Simulation summary

## Ba₂TiPbO₆ (space group Fm-3m, No. 225), N atom occupying an O lattice site, 1 in every 18 substituted
DFT (PBEsol) results
total spin magnetic moment of the cell: 1 Bohr magnetons
maximum atom-resolved spin moment: 0.609 Bohr magnetons

## beta-Y2Si2O7 (space group C2/m), Cu substituting for Si, 1 in 6
r²SCAN+D3(BJ) results
total spin magnetic moment of the cell: 3 Bohr magnetons
maximum atom-resolved spin moment: 1.135 Bohr magnetons

## CrAlF6 (space group P-31c), Zn substituting for Al, 1 in 6
r²SCAN+rVV10 results
total spin magnetic moment of the cell: 17 Bohr magnetons
maximum atom-resolved spin moment: 2.378 Bohr magnetons

## MgCdSe2 (space group P-4m2), Sb substituting for Se, 1 in 16
r²SCAN+D4 results
total spin magnetic moment of the cell: 1 Bohr magnetons
maximum atom-resolved spin moment: 0.340 Bohr magnetons

## AlBrI₂ (space group Cm, No. 8), neutral I-site vacancy (2-fold site), 36-atom simulation cell
r²SCAN+D4 results
total spin magnetic moment of the cell: 1 Bohr magnetons
maximum atom-resolved spin moment: 0.124 Bohr magnetons

## TaOCl₂Br (space group C2/m, No. 12), Te atom occupying a Cl lattice site (2-fold site), 1 in every 12 substituted
r²SCAN+rVV10 results
total spin magnetic moment of the cell: 1 Bohr magnetons
maximum atom-resolved spin moment: 0.604 Bohr magnetons

## scheelite-type YVO₄ (space group I4₁/a, No. 88), Te atom occupying a vanadium lattice site, 1 in every 4 substituted
DFT (PBEsol) results
total spin magnetic moment of the cell: 1 Bohr magnetons
maximum atom-resolved spin moment: 0.192 Bohr magnetons

## LaCu₂O₄ (space group I4₁/a, No. 88), neutral O-site vacancy, 28-atom simulation cell
HSEsol results
total spin magnetic moment of the cell: 6 Bohr magnetons
maximum atom-resolved spin moment: 0.688 Bohr magnetons

## CuAsSe₂ (space group Pnma, No. 62), Mn atom occupying a Cu lattice site, dopant: Mn, 25%
rVV10 results
remark: doubtful: the moment doesn't fit the electron count, so bands are partly filled on this k-mesh
total spin magnetic moment of the cell: 4.572 Bohr magnetons
maximum atom-resolved spin moment: 4.039 Bohr magnetons

## Mg₃CdZn₂Te₆ (space group P1, No. 1), Sb atom occupying a Te lattice site (site 5 of 6), 1 in every 24 substituted
optPBE-vdW results
total spin magnetic moment of the cell: 0.989 Bohr magnetons
maximum atom-resolved spin moment: 0.194 Bohr magnetons

## orthorhombic ZnSiN2 (space group Pna21), Fe substituting for Si, 25% Fe
vdW-DF-cx results
total spin magnetic moment of the cell: 4 Bohr magnetons
maximum atom-resolved spin moment: 3.120 Bohr magnetons

## H₂MnAsO₅ (space group C2/c, No. 15), neutral O-site vacancy (next to 1 As and 1 Mn), 36-atom simulation cell
SCAN+rVV10 results
remark: not the ground state
total spin magnetic moment of the cell: 16 Bohr magnetons
maximum atom-resolved spin moment: 3.709 Bohr magnetons